Simulation summary

- aluminum nitride (P6_3mc, No. 186), C replacing N at the I2 fault, (0001) plane,, net charge -1 e: r2SCAN meta-GGA Bader charge of C at the site nearest the fault plane -3.07 e, shortest interatomic distance from C at the site adjacent to the fault plane (closest site) 1.893 Å, carbon Bader net charge away from the fault (bulk-like site) -3.09 e, distance between C and its closest neighboring atom, far from the fault 1.888 Å
- amorphous InGaZnO4 with 6.9 OH per nm², C atom (bonded to 2 H, C and Ga; one of 3 alike) of intact adsorbed GaEt3, coverage 0.86 per nm²: r2SCAN on r2SCAN+rVV10 geometries (remark: one small patch, and a learned potential made the glass; the surface is metastable, as it has a lower form) Bader charge on C in the ground state -0.34 e, Bader charge on core-ionised C, counting the hole's positive charge -1.15 e, Bader electrons gained by the adsorbate upon core-hole creation (overestimates the charge transfer) 0.08, range (max − min) of C 1s shifts over like atoms in the initial-state approximation 0.27 eV
- gaseous methanethiol (MeSH), C atom (bonded to 3 H and S), isolated molecule: r2SCAN on r2SCAN+rVV10 geometries Bader charge on C in the ground state -0.08 e, Bader charge on core-ionised C, counting the hole's positive charge -1.11 e
- am-Al2O3 with a surface F concentration of 7.2 at./nm², C atom (bonded to 3 H and C; one of 2 alike) of intact adsorbed acetylacetone (enol), θ = 0.90 nm⁻²: r2SCAN on r2SCAN+rVV10 geometries (remark: one small patch, and a learned potential made the glass; the surface is metastable, as it has a lower form) Bader charge on C in the ground state -0.02 e, Bader charge on core-ionised C, counting the hole's positive charge -1.11 e, Bader electrons gained by the adsorbate upon core-hole creation (overestimates the charge transfer) 0.06, range (max − min) of C 1s shifts over like atoms in the initial-state approximation 0.24 eV
- Cl-terminated Si(100)-(2×1) (one Cl per dimer atom), C atom (in C4H10AlO; bonded to 3 H and C; one of 2 alike) of reacted AlMe2(OiPr) (split into C4H10AlClO (with Cl from the slab, with no bond to the surface) and CH3 (on Si)), θ = 0.85 nm⁻²: r2SCAN on r2SCAN+rVV10 geometries (remark: other products may be lower) Bader charge on C in the ground state -0.02 e, Bader charge on core-ionised C, counting the hole's positive charge -1.12 e, Bader electrons gained by the adsorbate upon core-hole creation (overestimates the charge transfer) 0.09
- pristine Mo(110), C atom (bonded to O and Co, and to 3 Mo of the surface; one of 2 alike) of intact adsorbed CoCp(CO)2, θ = 0.89 nm⁻²: r2SCAN on r2SCAN+rVV10 geometries Bader charge on C in the ground state -0.10 e, Bader charge on core-ionised C, counting the hole's positive charge -0.66 e, Bader electrons gained by the adsorbate upon core-hole creation (overestimates the charge transfer) 1.08
- bare W(110), C atom (in C4F3; bonded to F and 2 C, and to W of the surface) of reacted hexafluorobutadiene (split into 3 × F (on W) and C4F3 (on W)), coverage 0.88 per nm²: r2SCAN on r2SCAN+rVV10 geometries (remark: other products may be lower) Bader charge on C in the ground state 0.45 e, Bader charge on core-ionised C, counting the hole's positive charge -0.58 e, Bader electrons gained by the adsorbate upon core-hole creation (overestimates the charge transfer) 0.90
- hydroxylated anatase TiO2(001) slab with 4.7 terminally bound OH per nm² of surface, C atom (in C9H21O6Ti; bonded to H, O and 2 C; one of 2 alike) of the adsorbed product of the step O-Ti(OiPr)3* + O3 → O-Ti(OiPr)2(OCMe2-OOOH)* (earlier: Ti(OiPr)4 binds at O-H and loses OiPr as iPrOH), θ = 0.78 nm⁻²: r2SCAN on r2SCAN+rVV10 geometries (remark: the real surface's full reconstruction is left out; the product may have lower forms) Bader charge on C in the ground state 0.55 e, Bader charge on core-ionised C, counting the hole's positive charge -0.52 e, Bader electrons gained by the adsorbate upon core-hole creation (overestimates the charge transfer) 0.14, range (max − min) of C 1s shifts over like atoms in the initial-state approximation 0.20 eV